First-principles data

Crystal	Space group	Case	Functional	Remark	Result
Pb3Sn2SeTe4	I4mm	+2.4% uniaxial strain along [100]	LDA	-	volume 30.9 Å³ per atom
Nb<sub>2</sub>PdS<sub>4</sub>TeSe	Cm, no. 8	-	MGGAC	-	computed band gap 0.00 eV
BiSrNa<sub>2</sub>F	P4/mmm, no. 123	-	AK13	-	mean electron effective mass 0.31 electron masses
Al<sub>4</sub>CaSrO<sub>8</sub>	F-43m, no. 216	-	r²SCAN	-	lowest optical phonon at the zone centre (negative if imaginary) 177.4 cm⁻¹; mean electronic relative permittivity 3.211; long-wavelength refractive index (mean over directions) 1.792; birefringence (extraordinary less ordinary index) 0.000
wurtz-stannite CdCu<sub>2</sub>SiS<sub>4</sub>	-	-	SOGGA11	-	formation energy -0.38 eV per atom
L10 PdMn	P4/mmm, no. 123	-	optB88-vdW	not the ground state; doubtful	mean Fermi velocity 4.821 10⁵ m/s
CuTiZr<sub>2</sub>	P4/mmm, no. 123	-	HISS	-	lowest optical phonon at the zone centre (negative if imaginary) 127.2 cm⁻¹
BaN2	I4/mmm	on the lattice of SrN2	r2SCAN+rVV10	-	computed band gap 0.00 eV
CuSr<sub>2</sub>O<sub>3</sub>	Immm, no. 71	under biaxial strain of +2% in the (010) plane	GGA-PBEsol	without LO-TO splitting	highest zone-center phonon frequency 561 cm⁻¹
NaK<sub>3</sub>Se<sub>4</sub>O<sub>10</sub>	Pm, no. 6	in the unit cell of K<sub>3</sub>NaS<sub>4</sub>O<sub>10</sub>	r²SCAN	without LO-TO splitting	highest zone-center phonon frequency 903 cm⁻¹
Zr<sub>3</sub>GeO<sub>8</sub>	Pmmm, no. 47	-	vdW-DF-cx	-	mean electron effective mass 0.34 electron masses
VWIrPt	Pmmm	-	HSE	-	formation energy -0.48 eV per atom